Compound & Space group & Case & Method & Remark & Substitutional energy [eV] \\
\hline
AlTiNbO6 & Cc & Cd substituting for Al, 1 in 4 & HSE06 & - & 6.10 \\
PtPdTe$_3$S & - & Ni-on-Pt substitution (Ni$_{Pt}$) in a sheet, 1 of 4 replaced & MACE-MPA-0 (machine-learned potential) & doubtful: it includes the strain energy of another functional's geometry & 0.50 \\
Cu$_3$Sn & P6$_3$/mmc, #194 & Pb-on-Cu substitution (Pb$_{Cu}$), 1 of 18 replaced & r²SCAN+SOC & doubtful: it includes the strain energy of another functional's geometry & 2.25 \\
Ba$_2$AuAg$_3$Sn$_4$ & P-4m2, #115 & Pd-on-Au substitution (Pd$_{Au}$), 1 of 4 replaced & PET-MAD-S 1.6 (machine-learned potential) & - & -0.27 \\
GeCu2O4 & C2/c & Au substituting for Cu, 1 in 8 & PBEsol & doubtful: it relaxed to a cell whose proportions differ from the given one's by over 8% & 1.70 \\
BaCo$_2$N$_2$ & I4/mcm, #140 & O-on-N substitution (O$_{N}$), 1 of 12 replaced & r2SCAN & - & -1.28 \\
gamma-VH$_2$ & Fm-3m, #225 & Mo-on-vanadium substitution (Mo$_{V}$), 1 of 16 replaced & HSE06 & doubtful: it includes the strain energy of another functional's geometry & 1.03 \\
cubic perovskite SrFeO$_3$ & Pm-3m, #221 & Mg-on-Sr substitution (Mg$_{Sr}$), 1 of 7 replaced & r2SCAN & - & 2.90 \\
BaMgAu2Al2 & P-3m1 & K substituting for Ba, 1 in 9 & HSE06 & - & 1.35 \\
K$_3$ScCl$_6$ & R-3, #148 & Y-on-Sc substitution (Y$_{Sc}$), 1 of 4 replaced & PET-OMat-S (machine-learned potential) & - & -0.76 \\
Zr5C4N & C2/m & O substituting for C (site 2 of 2), 1 in 12 & HSE06 & - & -4.12 \\
Y2Mo2O7 & Fd-3m & Lu substituting for Y, 1 in 8 & PBEsol & - & 0.36 \\
B1 CdSe & - & S-on-Se substitution (S$_{Se}$), 1 of 27 replaced & mBEEF & doubtful: it includes the strain energy of another functional's geometry & -0.13 \\
L12 Pt$_3$Sn & Pm-3m, #221 & Zn-on-Pt substitution (Zn$_{Pt}$), 1 of 24 replaced & r²SCAN+D3(BJ) & doubtful & -0.02 \\
Sc$_2$AgGa$_2$ & C2/m, #12 & Zr-on-Sc substitution (Zr$_{Sc}$) (next to 4 Ag and 6 Ga), 1 of 12 replaced & PBEsol & - & 0.24 \\
TiNi$_4$Cu$_3$ & Fmmm, #69 & vanadium-on-Ti substitution, 1 of 4 replaced & PET-OMAD-S (machine-learned potential) & - & 0.95 \\
CoCuSn4 & P4/mmm & Fe substituting for Cu, 1 in 4 & PBEsol & - & 0.13 \\
2H-TaSe2 & P63/mmc & Te substituting for Ta, 1 in 8 & rVV10 & - & 3.53 \\
La$_6$As$_2$P$_3$Se & P-1, #2 & Sn-on-As substitution (Sn$_{As}$), 1 of 6 replaced & HSE06 & doubtful: it includes the strain energy of another functional's geometry & 2.48 \\
Zn$_2$GeO$_4$ & I4$_1$/amd, #141 & Ga-on-Ge substitution (Ga$_{Ge}$), 1 of 4 replaced & PET-OMat-S (machine-learned potential) & - & 1.07 \\
Pt2Al3 & P-3m1 & As substituting for Pt, 1 in 18 & HSE06 & - & 3.72 \\
InGa2Al3As6 & R3 & P substituting for As (site 2 of 4), 1 in 24 & PET-OMAD-S (machine-learned potential) & - & -0.20 \\
ordered Rb$_{0.5}$K$_{0.5}$CaSb & P4mm, #99 & Sr-on-Rb substitution (Sr$_{Rb}$), 1 of 4 replaced & SevenNet-l3i5 (machine-learned potential) & - & -0.33 \\
Ta2NbW3 & C2/m & Mo substituting for Ta (site 2 of 3), 1 in 12 & LDA & doubtful: it includes the strain energy of another functional's geometry & -0.06 \\